First-principles data

GaLaCO [R-3m, #166]
functional: SevenNet-l3i5+D3(BJ) (machine-learned potential)
single-crystal elastic constant C44: 68.48 GPa
ν (Hill average): 0.304
polycrystalline longitudinal sound velocity: 5.805 km/s
aggregate shear-wave velocity VS: 3.082 km/s
elastic Debye temperature θD: 411.9 K

GaPdHf [P-6m2, #187]
functional: PET-OMat-S (machine-learned potential)
single-crystal elastic constant C44: 41.73 GPa
highest zone-center phonon frequency of the computed cell: 218.8 cm^-1
ν (Hill average): 0.339
polycrystalline longitudinal sound velocity: 4.026 km/s
aggregate shear-wave velocity VS: 1.989 km/s
elastic Debye temperature θD: 257.4 K

CdHgSTe [R3m, #160]
functional: PBEsol
single-crystal elastic constant C44: 11.79 GPa
ν (Hill average): 0.366
polycrystalline longitudinal sound velocity: 3.169 km/s
aggregate shear-wave velocity VS: 1.455 km/s
elastic Debye temperature θD: 157.7 K

Au8CrZr [P4/m, #83]
functional: PET-OMat-S (machine-learned potential)
single-crystal elastic constant C44: 55.10 GPa
ν (Hill average): 0.359
polycrystalline longitudinal sound velocity: 3.202 km/s
aggregate shear-wave velocity VS: 1.502 km/s
elastic Debye temperature θD: 192.9 K